CuTiO3 in P-1
functional: Meep, on r²SCAN+U with the gap of HSE06
extinction ratio of the wire grid at 193 nm: 42.4 dB
wire-grid transmittance T at λ = 193 nm: 27 %